{"formula": "Hf3WPd4Si4", "sg": "Pm, #6", "xc": "optB86b-vdW", "density of states N(E) averaged over approximately E_F ± 0.4 eV [states/eV per atom]": 0.466}